| formula | case | theory | remark | result |
|---|---|---|---|---|
| hydroxylated α-Al2O3(1-102) substrate with 4.1 × 10¹⁴ terminal and 4.1 × 10¹⁴ bridging OH groups per cm² | surface Al atom (bonded to 6 O; 1.7 Å below the adsorbate-free surface's top heavy atom) beside reacted HCl (split into Cl (on Al) and H (on O)), at a coverage of 0.82/nm² | r2SCAN ΔSCF on r2SCAN+rVV10 geometries | its lab check passed, but had no case like this; other products may be lower | core-level Al 2p3/2 binding-energy shift (relative to the substrate's own line) 0.24 eV; initial-state part of the Al 2p3/2 shift (relative to the substrate's own line) 0.00 eV; final-state (screening) part of the Al 2p3/2 shift (relative to the substrate's own line) 0.24 eV |
| (0001) surface of AlN with three fluorine atoms for every four outermost aluminum atoms | surface Al atom (bonded to 3 N, and to Cl of the adsorbate; 1.7 Å below the adsorbate-free surface's top heavy atom) beside reacted SiH2Cl2 (split into ClH2Si (on Al and F) and Cl (on Al)), at a coverage of 1.00/nm² | PBEsol ΔSCF on r2SCAN+rVV10 geometries | its lab check passed, but had no case like this; the slab has an unscreened polarization field; the slab's own field lowers the top's lines by roughly 0.55 eV against the substrate's; other products may be lower | core-level Al 2p3/2 binding-energy shift (relative to the substrate's own line) -0.19 eV |